Calculated properties

r²SCAN+SOC gives conduction electrons in Ba2ZnGe2OS6 [P-42_1m] a thermopower S with 1e+18 carriers/cm³ at 600 K of -434 μV K⁻¹, a thermopower S with 1e+19 carriers/cm³ at 600 K of -242 μV K⁻¹ and a thermopower S with 1e+20 carriers/cm³ at 600 K of -98 μV K⁻¹.
HSE06+SOC predicts that electrons in ScAs3O9 [Cc] has a thermopower S with 1e+18 carriers/cm³ at 600 K of -520 μV K⁻¹, a thermopower S with 1e+19 carriers/cm³ at 600 K of -324 μV K⁻¹, a thermopower S with 1e+20 carriers/cm³ at 600 K of -145 μV K⁻¹ and a thermopower S with 1e+21 carriers/cm³ at 600 K of -29 μV K⁻¹.
HSE06+SOC gives p-type transport in barium metatantalate [Pmma] a thermopower S with 1e+18 carriers/cm³ at 600 K of 798 μV K⁻¹, a thermopower S with 1e+19 carriers/cm³ at 600 K of 600 μV K⁻¹, a thermopower S with 1e+20 carriers/cm³ at 600 K of 401 μV K⁻¹ and a thermopower S with 1e+21 carriers/cm³ at 600 K of 201 μV K⁻¹.
r²SCAN+SOC predicts that p-type transport in NaZn4As3 [R-3m] (remark: The undoped crystal's own electrons and holes change the coefficient by 10 μV/K or more up to 10¹⁹ per cm³ at 600 K and up to 10²⁰ at 900 K, and the second set's often at heavier doping and lower temperature too. Those values, of which some even have their sign reversed, hang on the gap, and on giving electrons and holes the same relaxation time. r2SCAN usually makes a gap too narrow. HSE06 gives these bands a gap of 0.66 eV) has a thermopower S with 1e+18 carriers/cm³ at 600 K of -131 μV K⁻¹, a thermopower S with 1e+19 carriers/cm³ at 600 K of 214 μV K⁻¹, a thermopower S with 1e+20 carriers/cm³ at 600 K of 163 μV K⁻¹ and a thermopower S with 1e+21 carriers/cm³ at 600 K of 55 μV K⁻¹.
r²SCAN+SOC predicts that conduction electrons in Ba2Bi2O2S3 [C2/m] has a thermopower S with 1e+18 carriers/cm³ at 600 K of -658 μV K⁻¹, a thermopower S with 1e+19 carriers/cm³ at 600 K of -460 μV K⁻¹, a thermopower S with 1e+20 carriers/cm³ at 600 K of -262 μV K⁻¹ and a thermopower S with 1e+21 carriers/cm³ at 600 K of -61 μV K⁻¹.
HSE06+SOC predicts that conduction electrons in PbFCl-type zirconium oxysulfide has a thermopower S with 1e+18 carriers/cm³ at 600 K of -474 μV K⁻¹, a thermopower S with 1e+19 carriers/cm³ at 600 K of -279 μV K⁻¹ and a thermopower S with 1e+20 carriers/cm³ at 600 K of -110 μV K⁻¹.
HSE06+SOC gives p-type transport in RbAu(SO4)2 [P-1] a thermopower S with 1e+18 carriers/cm³ at 600 K of 732 μV K⁻¹, a thermopower S with 1e+19 carriers/cm³ at 600 K of 534 μV K⁻¹, a thermopower S with 1e+20 carriers/cm³ at 600 K of 336 μV K⁻¹ and a thermopower S with 1e+21 carriers/cm³ at 600 K of 147 μV K⁻¹.
r²SCAN+SOC predicts that electrons in MgSeO4 [Pnma] has a thermopower S with 1e+18 carriers/cm³ at 600 K of -508 μV K⁻¹, a thermopower S with 1e+19 carriers/cm³ at 600 K of -312 μV K⁻¹ and a thermopower S with 1e+20 carriers/cm³ at 600 K of -136 μV K⁻¹.